HfO2 (Pca2_1) (-1.2% biaxial strain parallel to (001)) was studied in DFT (PBEsol), where its average electron effective mass equals 2.03 m_0.